DFT results

According to r2SCAN+rVV10, Rb2PdS2 in Immm has a m_h* along the heaviest direction of 15.49 m₀, an energy separation to the next band at the valence band maximum of 0.57 eV, a minimum interband spacing to the next-higher band over near-edge electron states of 2.49 eV, a minimum energy spacing between the highest and second-highest valence bands near the band edge of 0.51 eV and an average effective mass of the heavier carrier of 1.50 m₀.